## Sr8Ca (I4/mmm), (0 0 1) face, 8.8 Å thick film
HSE06 hybrid DFT results
density of states within about 0.2 eV of the Fermi level: 1.082 states/eV per atom

## Sr2PtNi3Sb4 (P-4m2), neutral Sb vacancy (site 1 of 3), 30-atom cell, from the pure elements
r2SCAN meta-GGA results
formation energy: 1.5 eV

## Au6Ag5Sn (C2/m), (0 1 0) face, 8.7 Å thick film
EV93 results
work function: 3.8 eV

## Ta2VO6 (P42/mnm), substitutional tellurium impurity at the tantalum site, Te doping level: 25%
SCAN+rVV10 results
remark: not the ground state
net spin moment of the cell: 5 μB
largest spin moment on one atom: 2.279 μB

## La2CoAg (P21/m), (1 1 0) face, 10.3 Å thick film
r2SCAN+rVV10 results
surface energy: 1.0 J/m2

## Zn3Se2Te (Cc)
r2SCAN meta-GGA results
volume: 25 Å³/atom

## Zr3CoSi3 (C2/m), substitutional tantalum impurity at the zirconium site (7-fold site), 1-in-18 replacement
DFT-LDA results
remark: doubtful: it includes the strain energy of another functional's geometry
substitution energy: 1.1 eV

## Rb2In2As2O (C2/m)
DFT (PBEsol) results
remark: without LO-TO splitting
highest zone-center phonon: 563 cm-1

## FeCo3Pd2 (P3m1), (11-20) surface, 6.5 Å film
HSEsol results
magnetic moment: 1.7 μB/atom

## La5Ir2Zn5 (C2/m), (1 0 0) face, 11.5 Å thick film
BLYP results
work function: 1.5 eV

## Ba2Pd4SbBi3 (C222), Si substituting for Bi (4-fold site), 1 in 9
DFT (PBEsol) results
density of states within about 0.4 eV of the Fermi level: 0.508 states/eV per atom

## In2Al3Sb5 (Imm2), (010) surface, 11.1 Å film
HSE06 hybrid DFT results
electron affinity: 3.9 eV